Simulation summary

At the hybrid DFT (HSE06) level, ZnHgCdS3 (space group P3m1) shows a computed electronic band gap of 1.6 eV.
According to DFT (r2SCAN), SnFe4Ti2C (space group P4/mmm) (-1.2% biaxial strain parallel to (100)) has a computed electronic band gap of 0.0 eV.
According to r2SCAN+rVV10, Tl2BrCl (space group P4/mmm) has a computed electronic band gap of 2.1 eV.
At the PBE+U level, cubic CoSrO3 shows a computed electronic band gap of 0.0 eV.
According to DFT-PBE, a 2D form of HfSSe has a computed electronic band gap of 0.7 eV.
According to PBE+D3(BJ), AlGaN2 (space group P3m1) (+1% biaxial strain parallel to (0001)) has a computed electronic band gap of 2.8 eV.
According to optB86b-vdW, Pt5Co4Fe3 (space group Pmmm) has a computed electronic band gap of 0.0 eV.
At the DFT (LDA) level, AgAuSb3 (space group C2) shows a computed electronic band gap of 0.0 eV.
According to DFT-PBEsol, a 2D form of Sb2Te3 has a computed electronic band gap of 0.7 eV.
At the DFT (LDA) level, CuAu-type InGaP2 shows a computed electronic band gap of 0.9 eV. Measurements on InGaP2 (phase not stated) find a band gap of 1.8 eV.
According to HSE06@PBE, Ge2SeTe (space group Cm) (+1.5% strain along [010], no Poisson relaxation) has a computed electronic band gap of 0.7 eV.
According to GLLB-SC, a 2D form of Ga6Te3SeS2 has a computed electronic band gap of 2.5 eV.
At the PBE0@PBE level, Mg3N2O8 (space group P2_1/c) (+1% axial strain in the [001] direction) shows a computed electronic band gap of 7.9 eV.
At the DFT-PBE level, CaNi2Ge2 (space group I4/mmm) (on the lattice of CaNi2Si2) shows a computed electronic band gap of 0.0 eV.
At the rev-vdW-DF2 level, TaMoSe4 (space group P-6m2) (external pressure of 1.5 GPa) shows a computed electronic band gap of 0.0 eV.
According to HSE06@PBE, NbTaNa2O6 (space group P4/mmm) ([001], [100] shear strain component = +1.12%) has a computed electronic band gap of 3.6 eV.
According to DFT (r2SCAN), SnZrO4 (space group P2_1) has a computed electronic band gap of 3.5 eV.
According to MS2, LiCd5O3F5 (space group R3m) has a computed electronic band gap of 1.0 eV.
According to PW91, Al5CuNiPt2 (space group P3m1) (external pressure of 1.5 GPa) has a computed electronic band gap of 0.0 eV.
At the r2SCAN+rVV10 level, Ti2PbSrO6 (space group P4/mmm) (+1% biaxial strain parallel to (001)) shows a computed electronic band gap of 2.3 eV. Experiment gives Pb0.5Sr0.5TiO3 (alloy) an optical gap of 3.55 eV (film).
According to RPBE+D3, zinc-blende GaN has a computed electronic band gap of 1.7 eV. In experiments on it, the band gap is 3.3 eV (zincblende, low temperature).
At the DFT-PBEsol level, AlGaIn2O6 (space group Cm) (+3% biaxial strain parallel to (001)) shows a computed electronic band gap of 1.3 eV.
According to DFT-PBEsol, a sheet of Bi2Se3 has a computed electronic band gap of 1.1 eV.
At the LAK level, MoSnNa2O6 (space group R-3) shows a computed electronic band gap of 2.8 eV.
At the r2SCAN+SOC level, a 2D form of NbHfSeSTe2 (in-plane uniaxial ε = +4.8%, ⊥ shortest lattice translation) shows a computed electronic band gap of 0.0 eV.
According to AM05, Mg4NAsCl2 (space group I-4m2) has a computed electronic band gap of 1.1 eV.
According to hybrid DFT (HSE06), Ti3ZrO8 (space group Pm) has a computed electronic band gap of 4.5 eV.
According to HSE06+D3(BJ), CuLaOTe (space group P4/nmm) has a computed electronic band gap of 2.2 eV. In the lab, CuLaOTe (P4/nmm) shows a band gap of 2.4 eV (indirect).
According to DFT-PBE, HfFe2Si2 (space group Pbcm) (-1.5% biaxial strain parallel to (100)) has a computed electronic band gap of 0.0 eV.
At the AM05 level, L12 Fe3Al (space group Pm-3m) (spins alternating (111) planes) shows a computed electronic band gap of 0.0 eV. In experiments on Fe3Al (Fm-3m), the band gap is 0 eV (metallic, no gap).
At the DFT-PBEsol level, PtAg2O2 (space group R-3m) shows a computed electronic band gap of 0.0 eV.
According to HSE06@PBE, Al2GaP3 (space group Imm2) has a computed electronic band gap of 2.4 eV.